{"formula": "Hf1 Pt1 Si1", "sg": "Pnma", "case": "bismuth replacing hafnium, 1 in 8", "xc": "HSE06", "calculated E_gap (HOMO-LUMO) [eV]": 0.000}
{"formula": "Al2 In1 Ti3(1 1 0) surface", "sg": "P4/mmm", "case": "8.1 Å film", "xc": "r²SCAN+D3(BJ)-ATM", "density of states within about 0.2 eV of the Fermi energy [states/eV per atom]": 1.058}
{"formula": "CdZn7Te8", "sg": "P3m1", "xc": "DSH", "calculated maximum bandgap in the neighbourhood of the Fermi energy [eV]": 2.288, "calculated E_gap (HOMO-LUMO) [eV]": 2.288}
{"formula": "Ba1 F6 In1 V1", "sg": "P3m1", "case": "neutral fluorine monovacancy (site 1 of 2), 27-atom cell", "xc": "r²SCAN", "net μ_spin per cell [Bohr magnetons]": 7, "largest local spin magnetic moment μ_spin [Bohr magnetons]": 2.108}
{"formula": "NbMoW6", "sg": "Pmmm", "xc": "PBEsol+DMFT", "largest long-lived d-shell local moment in the paramagnetic state [Bohr magnetons]": 0.062, "instantaneous d-shell moment (maximum over sites) [Bohr magnetons]": 1.716, "ratio of the quasiparticle effective mass to the band mass": 1.022}
{"formula": "Cu1 Hf1 Sn1", "sg": "P31m", "case": "zinc replacing copper, 1 in 9", "xc": "PBEsol", "density of states within about 0.4 eV of the Fermi energy [states/eV per atom]": 0.468}
{"formula": "hexagonal FeGe", "sg": "P6/mmm", "case": "(10-11) surface, 4.8 Å film", "xc": "PBEsol", "mean nearest-neighbour (NN) spacing [Å]": 2.388, "slab thickness d between the centres of the outermost atoms [Å]": 4.682, "shortest interatomic distance [Å]": 2.353}
{"formula": "rubidium silver bismuth chloride(1 0 0) surface", "sg": "I4/m", "case": "7.3 Å film", "xc": "HISS", "calculated electronic band gap [eV]": 4.48}
{"formula": "Ag1 Pd4 Sc3", "sg": "R-3m", "case": "neutral scandium monovacancy (14-fold site), 32-atom cell, from the pure elements", "xc": "GAM", "remark": "doubtful: it includes the strain energy of another functional's geometry", "formation energy E_f [eV]": 2.21}
{"formula": "Ag1 Sr4(0 1 0) surface", "sg": "Fdd2", "case": "3.8 Å film", "xc": "PBEsol", "E_surf [J m-2]": 0.55}
{"formula": "C1 S2 Sc4 Se1", "sg": "Cmmm", "xc": "HSE06", "mean atomic volume [Å³ per atom]": 16.9}
{"formula": "L12 PdCu3", "sg": "Pm-3m", "case": "Sb substituting for Pd, 1 in 8", "xc": "HSE06", "density of states within about 0.4 eV of the Fermi energy [states/eV per atom]": 0.208}